Cu2NiO4 (I41/a, No. 88) was studied in HSE, where its sizes of the largest moments within atomic spheres (Ni) equals 1.73 μB.
Within r²SCAN, MgRh2Cu (C2/m) is found to have a resistivity times mean free path along worst axis of 18.0 ×10⁻¹⁶ Ω m².